{"compound": "monoclinic HfO2(001)/amorphous SiO2 stack", "system": "Hf atom (bonded to 6 O at 1.94 to 2.20 Å; 2.1 Å from the defect's centre; 1.2 Å into the monoclinic HfO2 from the interface) at an O vacancy with added 2 H (charge +4; 1.6 Å into the monoclinic HfO2 from the interface) in a stack", "method": "PBEsol ΔSCF on HSE06 geometries", "remark": "atoms' shifts narrowly missed their lab check; one small model of the interface; the passivant doesn't stay bonded at the defect; a final state kept from drawing electrons into an empty level; the frozen core made Hf's shifts 21% too large in test molecules", "Hf 4f CLS vs. the average BE in the defect-free m-HfO2 interior [eV]": 2.18, "initial-state term of ΔE_B(Hf 4f) relative to the mean E_B inside defect-free monoclinic HfO2 [eV]": 2.13, "final-state (screening) contribution to the Hf 4f binding-energy shift with respect to the mean peak position inside the monoclinic HfO2 without the defect [eV]": 0.05}
{"compound": "(010)-oriented monoclinic HfO2 between two (001)-oriented TiN electrodes with O added at an areal density of 3.7 nm⁻²", "system": "Hf atom (bonded to 5 O at 1.94 to 2.14 Å; 2.0 Å from the defect's centre; 3.2 Å into the monoclinic HfO2(010) from the electrode's outer plane) at an O vacancy (2.0 Å into the monoclinic HfO2(010) from the electrode's outer plane) in a stack", "method": "PBEsol ΔSCF on r2SCAN geometries", "remark": "atoms' shifts narrowly missed their lab check; one small model of the interface; includes a wider rearrangement of the stack; atoms move off their sites; the defect has rebonded away from its first site; without the defect, a final state screened by an electron from the metal, up to 1 eV under the poorly screened one; the frozen core made Hf's shifts 21% too large in test molecules", "defect-induced shift in the Hf 4f binding energy of the same atom [eV]": -0.22, "initial-state term of ΔE_B(Hf 4f) relative to the same atom in the defect-free model [eV]": -0.30, "final-state (screening) contribution to the Hf 4f binding energy shift relative to the same atom in the defect-free structure [eV]": 0.08}